Calculated properties

## wurtzite AlN with Li on 2.08% of the cation sites and Si on 4.17% of the cation sites, stress-free, one quasi-random Al45Si2LiN48 cell, lowest unconstrained path found for polarization reversal in 48 formula units
HSE06 on r2SCAN+rVV10 geometries results
calculated bandgap energy (at the transition state): 4.7 eV

## polar o-HfO2 co-doped on the cation sublattice with Ca (6.25%) and Nb (12.5%), σ = 0, single SQS configuration, Hf26Nb4Ca2O64
HSE06 results
remark: not checked against measurements
calculated bandgap energy (counting any defect levels): 4.7 eV